Simulation summary

At the HISS level, a neutral H<sub>i</sub> center in Mo<sub>2</sub>Si<sub>3</sub>C<sub>5</sub> [Cm] (30-atom cell) (remark: doubtful: the average over energy may be far from the value at the Fermi level itself, and can even change the other way) shows a DOS within ~0.4 eV of E<sub>F</sub> of 0.171 states/eV per atom.
According to MS1, SrAuAg [Pnma] has a DOS within ~0.4 eV of E<sub>F</sub> of 0.335 states/eV per atom.
According to LDA (VWN), CaSc<sub>2</sub>Zn<sub>9</sub> [C2/m] has a DOS within ~0.4 eV of E<sub>F</sub> of 0.613 states/eV per atom.
At the r2SCAN level, a Mo<sub>Hf</sub> center (site 4 of 4) in Hf<sub>4</sub>Ti<sub>3</sub>CN<sub>6</sub> [R3m] (25% Mo) shows a DOS within ~0.4 eV of E<sub>F</sub> of 0.405 states/eV per atom.
At the vdW-DF3-opt2 level, Ti<sub>3</sub>SiO [Cmcm] shows a DOS within ~0.4 eV of E<sub>F</sub> of 0.524 states/eV per atom.
According to HSE03, a neutral He interstitial in PdNiGe [P4/nmm] (24-atom cell) has a DOS within ~0.4 eV of E<sub>F</sub> of 0.173 states/eV per atom.
According to HSE06, a Ta<sub>W</sub> center (next to 4 Ti and 10 W) in Ti<sub>2</sub>W<sub>7</sub> [P-3m1] (1 in 28) has a DOS within ~0.4 eV of E<sub>F</sub> of 0.594 states/eV per atom.
According to BEEF-vdW, Heusler MnCo<sub>2</sub>Si [Fm-3m] has a DOS within ~0.4 eV of E<sub>F</sub> of 0.331 states/eV per atom, a spin polarization near the Fermi level of 80.11 % and a highest spin magnetic moment among all atomic sites of 2.972 Bohr magnetons. In the lab, it shows an ordered moment of 3.6 μB (L21, for Mn).
According to r2SCAN+SOC, BaAuIn<sub>2</sub>Ge [I4mm] has a DOS within ~0.4 eV of E<sub>F</sub> of 0.322 states/eV per atom.
According to HSE06, a neutral As<sub>Ta</sub> center in Ba<sub>2</sub>TaAs<sub>3</sub> [Cmcm] (24-atom cell) has a DOS within ~0.4 eV of E<sub>F</sub> of 0.163 states/eV per atom.
At the r2SCAN+SOC level, ScHfZr<sub>2</sub>N [P2/m] shows a DOS within ~0.4 eV of E<sub>F</sub> of 0.837 states/eV per atom.
According to PBEsol, Ti<sub>4</sub>V<sub>3</sub>C<sub>2</sub>N<sub>5</sub> [P-1] has a DOS within ~0.4 eV of E<sub>F</sub> of 0.470 states/eV per atom.